In4Mg19Ba6 (space group F-43m, No. 216) / DFT-r2SCAN / largest local moment: 0.03 Bohr magnetons / magnetic polarization J: 0.01 T / absolute value of the spin polarization at EF: 0.00 %
NbSnO4 (space group Cmmm, No. 65) / r2SCAN+rVV10 / largest local moment: 0.35 Bohr magnetons / magnetic polarization J: 0.00 T / ferromagnetic stabilization energy relative to the lowest competing magnetic order: -59 meV per magnetic atom
Ga2Ag3O6 (space group C2/m, No. 12) / DFT-r2SCAN (remark: the magnetic order is undecided) / largest local moment: 0.28 Bohr magnetons / magnetic polarization J: 0.08 T / absolute value of the spin polarization at EF: 40 % / ferromagnetic stabilization energy relative to the lowest competing magnetic order: -0.2 meV per magnetic atom
PdNiTi6 (space group P4mm, No. 99) / DFT-r2SCAN / largest local moment: 0.53 Bohr magnetons / magnetic polarization J: 0.00 T / absolute value of the spin polarization at EF: 0.00 % / ferromagnetic stabilization energy relative to the lowest competing magnetic order: -8 meV per magnetic atom